Q: What does LAK on r²SCAN geometries give for a Ga atom (bonded to 4 O; 2.99 Å from the defect) at interstitial H (charge +1; as a hydroxyl; nearest metals Ga at 2.3 Å, Ga at 2.4 Å, In at 2.8 Å, Ga at 3.0 Å and Ga at 3.0 Å) in a-In-Ga-O (cation ratio In:Ga = 1:2) (remark: such values missed their lab check; a learned potential made the glass)?
A: The ⁷¹Ga quadrupolar coupling constant C_Q is 17.8 MHz.

Task: estimate the r²SCAN result for a Ga atom (bonded to 4 O at 1.79 to 1.89 Å) (the lower in coupling of 2 such) in amorphous Ga-Zn oxide (Ga:Zn = 5:1) (defect-free, quenched sample 3) (remark: such values missed their lab check; a learned potential made the glass).
Answer: ⁷¹Ga quadrupolar coupling constant C_Q -25.4 MHz and η (EFG) 0.71

Q: What does r²SCAN give for a Ga atom (bonded to 4 O at 1.83 to 1.87 Å) (the highest in coupling of 3 such) in a-Ga-Zn-O (cation ratio Ga:Zn = 2:1) (pristine, quenched model 4) (remark: such values missed their lab check; a learned potential made the glass)?
A: The ⁷¹Ga quadrupolar coupling constant C_Q is 14.6 MHz and the η (EFG) is 0.38.

Task: estimate the HSE06 on r²SCAN geometries result for a Ga atom (bonded to 4 O; 3.29 Å from the defect) at an O vacancy holding one H (charge +1; as H on metal; the missing O was bonded to 3 Ga; nearest metals Ga at 1.9 Å, Ga at 2.2 Å, Ga at 2.2 Å, Ga at 3.2 Å and Ga at 3.4 Å) in a-Ga2O3 (remark: such values missed their lab check; a learned potential made the glass).
Answer: ⁷¹Ga quadrupolar coupling constant C_Q 8.8 MHz

Task: estimate the HSE06 on r²SCAN geometries result for a Ga atom (with a share of the trapped electrons; neighbours O at 1.87, 1.94 and 1.95 Å; nearest metal Ga at 2.46 Å; 1.35 Å from the defect) at an O vacancy (charge 0; the missing O was bonded to 3 Ga; nearest metals Ga at 1.4 Å, Ga at 1.7 Å, Ga at 2.0 Å, Ga at 3.3 Å and Ga at 3.7 Å) in amorphous 1:4:1 indium-gallium-zinc oxide (remark: such values missed their lab check; a learned potential made the glass; includes a lasting rearrangement of the glass).
Answer: ⁷¹Ga quadrupolar coupling constant C_Q -28.3 MHz and η (EFG) 0.29

Q: What does LAK on r²SCAN geometries give for a Ga atom (bonded to 5 O; 2.74 Å from the defect) at interstitial H (charge +1; as a hydroxyl; nearest metals Ga at 2.5 Å, In at 2.6 Å, Ga at 2.6 Å, Ga at 2.7 Å and In at 2.8 Å) in a-In-Ga-O (cation ratio In:Ga = 1:5) (remark: such values missed their lab check; a learned potential made the glass)?
A: The ⁷¹Ga quadrupolar coupling constant C_Q is 9.5 MHz.

Q: What does r²SCAN give for a Ga atom (bonded to 4 O and 1 H; to 4 O without the defect; 1.77 Å from the defect) at interstitial H (charge -1; as H on metal; nearest metals Zn at 1.6 Å, Ga at 1.8 Å, Zn at 2.4 Å, Ga at 3.0 Å and Zn at 3.1 Å) in a-Ga-Zn-O (cation ratio Ga:Zn = 1:1) (remark: such values missed their lab check; a learned potential made the glass; usually not the lowest form at this charge)?
A: The ⁷¹Ga quadrupolar coupling constant C_Q is 8.8 MHz and the η (EFG) is 0.19.